Computed values

Compound & Space group & Case & Method & Result \\
\hline
ZrPt3Si2 & P6/mmm & on the lattice of ZrCo3Si2 & r2SCAN & N(E) within ~0.2 eV of EF 0.416 states/eV per atom \\
LuAgO & P4/nmm & - & PBEsol+U & N(E) within ~0.2 eV of EF 0.178 states/eV per atom \\
ZrIrCoAl & F-43m & +2.4% biaxial strain in the (001) plane, other dimensions held & PBEsol & N(E) within ~0.2 eV of EF 0.358 states/eV per atom; average electron speed at the Fermi level 3.759 10⁵ m/s; DOS spin polarization near EF 73.44 %; maximum atom-resolved spin moment 0.993 μB; strain energy Es 21.80 meV per atom; average in-plane normal stress (+ tensile, − compressive) 9.321 GPa \\
InCu & P6_3/mmc & at 5 GPa & PBEsol & N(E) within ~0.2 eV of EF 0.428 states/eV per atom; average electron speed at the Fermi level 10.40 10⁵ m/s \\
B2 RuAl & - & - & WC & N(E) within ~0.2 eV of EF 0.781 states/eV per atom; average electron speed at the Fermi level 5.650 10⁵ m/s; Drude ħω_p (rms average over x, y and z) 7.861 eV; ρ0λ averaged over transport directions 5.535 10⁻¹⁶ Ω m² \\
Al2B & P63/mmc & on the lattice of Al2C & HSE06+D3(BJ) & N(E) within ~0.2 eV of EF 0.293 states/eV per atom \\
Ta2NiPdAl2 & C2/m & - & HSE06 & N(E) within ~0.2 eV of EF 0.535 states/eV per atom \\
Pd4Ag & R-3m & - & PBEsol+SOC & N(E) within ~0.2 eV of EF 1.589 states/eV per atom \\
AlYSn2 & I4/mmm & on the lattice of MgYSn2 & r2SCAN & N(E) within ~0.2 eV of EF 0.407 states/eV per atom; average electron speed at the Fermi level 8.161 10⁵ m/s; Drude ħω_p (rms average over x, y and z) 5.741 eV; intraband plasma frequency ωp (E ∥ ab) 6.164 eV; unscreened plasma frequency along c 4.786 eV; ρ0λ averaged over transport directions 14.31 10⁻¹⁶ Ω m² \\
MgScPt & Cmcm & - & PBEsol & N(E) within ~0.2 eV of EF 0.641 states/eV per atom; Hill-averaged shear modulus GH 42.37 GPa; Hill-averaged Young's modulus 112.2 GPa; Drude ħω_p (rms average over x, y and z) 4.347 eV; ρ0λ averaged over transport directions 12.85 10⁻¹⁶ Ω m²; Voigt-Reuss-Hill Poisson ratio ν_VRH 0.324 \\
RuCuIn & P4/nmm & - & LAK & N(E) within ~0.2 eV of EF 0.582 states/eV per atom \\
Mg3Pd2CuGa3 & P-62m & - & PBEsol & N(E) within ~0.2 eV of EF 0.357 states/eV per atom \\
ZnSn4SeTe4 & I4mm & - & AM05 & N(E) within ~0.2 eV of EF 0.158 states/eV per atom \\
MgScCu2 & Fm-3m & +2% biaxial strain in the (111) plane & LDA & N(E) within ~0.2 eV of EF 0.739 states/eV per atom; average electron speed at the Fermi level 4.589 10⁵ m/s \\
fluorite-type PtAl2 & - & -3.6% uniaxial strain along [001] & HSE06 & N(E) within ~0.2 eV of EF 0.336 states/eV per atom; average electron speed at the Fermi level 11.54 10⁵ m/s; strain energy Es 10.68 meV per atom; σ_uniaxial (tensile > 0) -5.008 GPa \\
NiPd4Al5 & P4/mmm & on the lattice of NiCu4Al5 & LDA (VWN) & N(E) within ~0.2 eV of EF 0.315 states/eV per atom \\